At the RPBE on rescaled r²SCAN geometries level, a suspended 0.95 nm diameter [110]-oriented nanowire of tantalum arsenide TaAs (No. 109) (modeled as a periodic Ta<sub>10</sub>As<sub>10</sub> cell of 20 atoms) (remark: this method missed its lab check on elements' work functions; partly reconstructed from the ideal cut; counted from a Fermi level inside its gap) shows a WF of 4.21 eV. According to HSE06 on r²SCAN geometries, an O atom (bonded to 2 In and 1 Ga; 2.82 Å from the defect) at an O vacancy holding two H (charge 0; as two H on metals; the missing O was bonded to 2 In and 1 Ga; nearest metals Ga at 1.9 Å, In at 2.1 Å, In at 2.2 Å, Ga at 3.6 Å and In at 3.7 Å) in amorphous In-Ga mixed oxide with a molar In-to-Ga ratio of 1:1 (remark: such values missed their lab check; a learned potential made the glass) has a ¹⁷O quadrupole coupling constant (C_Q) of 4.96 MHz. At the r²SCAN+rVV10 level, monoclinic (P21/c) ZrO2 with Mg on 3.12% of the cation sites and Nb on 6.25% of the cation sites (stress-free, one quasi-random Zr29Nb2MgO64 cell) shows a beta angle of the monoclinic unit cell of 99.1 ° and an average volume per cation of 34.74 Å³. At the RPBE//rev-vdW-DF2 level, adsorbed CHC on the N/Ti-terminated (100) surface of TiN (supercell area of 1.07 nm²) (remark: not checked against measurements) shows an integral formation energy per adsorbate at 0.9 nm⁻², CH<sub>4</sub>(g)/H<sub>2</sub>(g) references of 4.33 eV and an integral formation energy per adsorbate at 3.7 nm⁻², CH<sub>4</sub>(g)/H<sub>2</sub>(g) references of 4.57 eV. At the rev-vdW-DF2 level, Mo(110) with adsorbed BF<sub>2</sub> shows a nearest surface Mo distance from adsorbate F of 2.43 angstrom, a nearest surface Mo distance from adsorbate B of 2.31 angstrom and a length of the longest F-B bond within the adsorbed species of 1.39 angstrom. At the harmonic transition-state theory on rev-vdW-DF2 level, the surface reaction CH<sub>2</sub>CH_ads → CH<sub>2</sub>_ads + CH_ads on Mo<sub>5</sub>Si<sub>3</sub>(110), Si termination (remark: this method missed its lab check on barriers) shows a log10 of the forward rate constant in s⁻¹ at 200 °C of 3.1, a log10 of the forward rate constant in s⁻¹ at 300 °C of 4.9, a log10 of the forward rate constant in s⁻¹ at 400 °C of 6.1 and a log10 k<sub>b</sub> (s⁻¹ per site, unit coverages) at 300 °C of 3.8. At the LAK on r²SCAN geometries level, an In atom (bonded to 6 O at 2.11 to 2.28 Å) in amorphous In-Ga-Zn oxide (In:Ga:Zn = 2:1:1) (defect-free, quenched sample 1) (remark: such values missed their lab check, which had only other elements; a learned potential made the glass) shows a ¹¹⁵In nuclear quadrupole coupling constant (C_Q) of 209 MHz. According to r²SCAN+rVV10//rev-vdW-DF2, Al–acac bond breaking (Al(acac)Cl* → AlCl* + acac*) on the Al/Sc-terminated Al<sub>3</sub>Sc(111) slab (acac: acetylacetonate) (remark: this method puts whole depositions too far uphill) has an energy of reaction with all species adsorbed separately of 0.08 eV. According to a collision-limit estimate on CCSD(T)//PBE0-D3(BJ) with Lindemann falloff, the gas-phase reaction cyclo[CH2CH2CH2CHCH] → cyclo[CH2CH2CHCHCH] + H (remark: not checked against measurements) has a log10(k<sub>max</sub> / s⁻¹) at 300 °C in 100 Pa N<sub>2</sub>, with k<sub>max</sub> an upper bound on the rate constant of -15.3. At the HSE06 on r²SCAN geometries level, a Zn atom (neighbours O at 1.91, 1.94 and 1.98 Å; H at 1.71 Å; nearest metal Zn at 2.87 Å; 1.71 Å from the defect) at interstitial H (charge -1; as H on metal; nearest metals Zn at 1.7 Å, In at 1.9 Å, Zn at 2.7 Å, In at 2.9 Å and Ga at 3.3 Å) in InGaZnO<sub>4</sub> with an amorphous structure (remark: such values missed their lab check; a learned potential made the glass; usually not the lowest form at this charge; includes a lasting rearrangement of the glass) shows a nuclear quadrupole coupling constant C_Q of ⁶⁷Zn of 21.3 MHz and an EFG asymmetry parameter η of 0.81. According to GGA-PBEsol, wz-AlN with a cation-site Gd concentration of 16.7% (film orientation (0001), biaxial strain +2%, one Al<sub>40</sub>Gd<sub>8</sub>N<sub>48</sub> SQS, switching path: uniform, via layered hexagonal) has a half of the polarisation reversal 2P_s along the c-axis of 109.7 μC/cm². At the r²SCAN with HSE06 band edges level, calcium at the zinc position (Ca<sub>Zn</sub>) in zinc tin oxide Zn<sub>2</sub>SnO<sub>4</sub> (No. 91) (4c Wyckoff site, 4 O neighbors at an average of 1.99 Å, chemical potentials referenced to the elemental phases (Δμ<sub>i</sub> = 0)) (remark: not checked against measurements) shows a midgap formation energy of -3.01 eV and a lowest-formation-energy charge state at midgap of 0.00 e.